Computed values

At the harmonic transition-state theory on RPBE//rev-vdW-DF2 level, the dissociation of adsorbed CH3CH2OH into adsorbed CH2CH2OH and H on O-precovered Mo(110) (10.7 O atoms per nm²) (1.12 nm² cell) (remark: the layer has a lower arrangement that the search missed; the layer rearranges into a higher form than its reference, and a lower one may exist; any barrier to entering the layer is left out) shows a log10(sr) at 300 °C, with sr the reactive sticking coefficient without blocking by the layer of -14.0.
At the harmonic transition-state theory on RPBE//rev-vdW-DF2 level, CH3CH2OH* → CH3CH2O* + H* on Ru(0001) at a MeCp precoverage of 1.9 nm⁻² (1.59 nm² cell) (remark: any barrier to entering the layer is left out) shows a log10(sr) at 300 °C, with sr the reactive sticking coefficient without blocking by the layer of -10.0.
According to harmonic transition-state theory on r2SCAN+rVV10//rev-vdW-DF2, the reaction Ir(EtCp)(CO)2* → Ir(EtCp)(CO)* + CO* on Ir(111) precovered with 5.6 NH per nm² (1.61 nm² cell) (remark: the same calculation in rev-vdW-DF2 missed its lab check on clean surfaces' barriers; the layer has a lower arrangement that the search missed; the barrier may be too high, as the path starts above the reactants' lowest state; the layer rearranges into a higher form than its reference, and a lower one may exist; the search may have missed a lower arrangement of the layer; may be too fast, as any rise to the separated fragments isn't counted) has a log10(sr) at 300 °C, with sr the reactive sticking coefficient without blocking by the layer of 0.0.
According to harmonic transition-state theory on RPBE//rev-vdW-DF2, the elementary step (CH3)2NNH2* → N(CH3)2* + NH2* over Rh(111) in the presence of 9.9 preadsorbed CO species per nm² (1.01 nm² cell) (remark: the surface itself rearranges; the layer rearranges into a higher form than its reference, and a lower one may exist; any barrier to entering the layer is left out; the saddle is mainly another motion than the bond's breaking; may be too fast, as any rise to the separated fragments isn't counted) has a log10(sr) at 300 °C, with sr the reactive sticking coefficient without blocking by the layer of -24.6.